According to DFT (r2SCAN), the bound Ar–vacancy pair, with the vacancy on the Si site, in CoSi<sub>2</sub> in Fm-3m, cubic (Ar coordination: 4 Co + 6 Si) has a Bader charge on Ar of -0.14 e and a volume of the Ar atom's Bader basin of 14.6 Å3.